Simulation summary

rev-vdW-DF2 gives MnGeP2 chalcopyrite a μ_spin(Mn) of 3.33 μ_B.
BEEF-vdW gives tetragonal Na2MnGe2Se6 [I4/mcm, no. 140] a μ_spin(Mn) of 4.24 μ_B.
PBE+U predicts that α-MnS [Fm-3m, no. 225] has a μ_spin(Mn) of 4.45 μ_B. When MnS (Fm-3m) is measured, the ordered moment is 5 μB (α, for Mn, 4.2 K).
vdW-DF2 gives helvine (Be3Mn4Si3O12S) a μ_spin(Mn) of 3.98 μ_B.